With HSE06+D3(BJ), we obtain for MoSnS4 in Pmmn a calculated band gap of 0.00 eV.

Calculations on V2MgO5 in Cmcm, orthorhombic (P = 12 GPa) with r2SCAN yield a longest distance from Mg to its first shell of neighbours of 2.155 Å and a change in volume of -9.044 %.

With r2SCAN, we obtain for Zn3MgSe3Te in P3m1, trigonal a volume of 25.1 Å³ per atom.

Calculations on TiZr3N in Pm-3m, cubic with N12 yield a density of states within about 0.2 eV of the Fermi level of 1.001 states/eV per atom.

With HSE06, we obtain for In2MgSiO6 in R-3, rhombohedral (same cell size and shape as MgY2SiO6) a calculated band gap of 3.66 eV.

With PBEsol, we obtain for PtTbAs in F-43m, cubic a net moment of 2.00 μB per atom.

Calculations on HNiS2 in Pmn21 with rev-vdW-DF2 yield a density of states within about 0.2 eV of the Fermi level of 0.265 states/eV per atom.

Calculations on IrBaK2O4 in I-4m2, tetragonal with AK13 yield a calculated band gap of 1.07 eV.

Calculations on Al4InRu5 in P4/mmm, tetragonal with PET-OMAD-S (machine-learned potential) (remark: without LO-TO splitting) yield a top optical phonon of 343 cm⁻¹.

Calculations on Cd2SnMgO4 in Imm2 with r2SCAN yield a hole mass (harmonic mean over directions) of 0.429 m_e.

Calculations on Cu3Ag3Co2 in Amm2, orthorhombic ([010], [001] shear strain component = +4.5%) with EAM (force field) yield an energy relative to the unstrained cell of 5.472 meV/atom and a shear stress of 2.761 GPa.

Calculations on CN2OSe2 in P212121 (at 4 GPa) with PET-OMat-S+D3(BJ) (machine-learned potential) (remark: doubtful: it relaxed to a cell whose proportions differ from the given one's by over 8%) yield a volume of 14.8 Å³ per atom.

With PBEsol, we obtain for ScGaB2N4 in I-4m2, tetragonal a mean electron mass of 0.22 electron masses.

Calculations on Ga4SrGe3 in P4/mmm, tetragonal with rev-vdW-DF2 (remark: doubtful: it includes the strain energy of another functional's geometry) yield an energy of formation of -0.11 eV per atom.

With PET-OMAD-S (machine-learned potential), we obtain for Hf3Sc2YN6 in C2/m, monoclinic a bulk modulus of 225 GPa.

With HSE06, we obtain for MoKCsBr6 in F-43m, cubic a net moment of 0.22 μB per atom.

With r²SCAN+D3(BJ), we obtain for C22H12S4 in P-1, triclinic (P = 4 GPa) (remark: doubtful: the cell isn't fully relaxed) a hole mass (harmonic mean over directions) of 3.355 m_e.

Calculations on Nb2TaAl in P4/mmm with PBEsol+SOC yield a density of states within about 0.2 eV of the Fermi level of 0.669 states/eV per atom.

With r2SCAN, we obtain for Na5H4F in R-3m, rhombohedral (ε_biax = +0.5% in the (0001) plane) a hole mass (harmonic mean over directions) of 2.361 m_e, an energy relative to the unstrained cell of 0.160 meV/atom and a mean in-plane stress, positive in tension of 0.361 GPa.

With vdW-DF3-opt2, we obtain for In4HgPd in P4/mmm, tetragonal (same cell size and shape as PdZnIn4) a density of states within about 0.2 eV of the Fermi level of 0.347 states/eV per atom.

With HSE06+D3, we obtain for Al2Ga6Se5S3 in P3m1, trigonal (P = 2 GPa) a calculated band gap of 1.63 eV.

Calculations on AlRh2Np2 in P4/mbm, tetragonal with optPBE-vdW yield an energy of formation of -0.39 eV per atom.

Calculations on Bi5InBa2 in I4mm, tetragonal (uniaxial strain ε = -1.2% along [110]) with rev-vdW-DF2 yield a density of states within about 0.2 eV of the Fermi level of 0.560 states/eV per atom.

Calculations on Pd5VTe in P4/mmm, tetragonal (uniaxial strain ε = +1.5% along [001]) with r2SCAN yield a calculated band gap of 0.00 eV.